## ordered Ga0.5Al0.5N (space group R3m), under biaxial strain of +1% in the (0001) plane
DFT (PBE) results
remark: without LO-TO splitting
highest Γ-point phonon frequency: 685 cm-1

## linzhiite (iron disilicide), uniaxial strain ε = +0.75% along [100]
DFT (PBE) results
remark: without LO-TO splitting
highest Γ-point phonon frequency: 540 cm-1

## hexagonal vanadium diboride, under biaxial strain of -3% in the (0001) plane
DFT (r2SCAN) results
remark: without LO-TO splitting
highest Γ-point phonon frequency: 1050 cm-1

## Ba2SbTaO6 (space group P4/mmm)
MACE-MPA-0 (machine-learned potential) results
remark: without LO-TO splitting
highest Γ-point phonon frequency: 654 cm-1